DFT results

InAlPSb (space group R3m, #160) / GLLB-SC / calculated smallest direct gap: 0.605 eV
TiFeCo₂ (space group Fm3̄m, #225) / r²SCAN (remark: doubtful) / density of states within about 0.4 eV of the Fermi level: 0.516 states/eV per atom / spin polarisation near the Fermi level: 26.71 %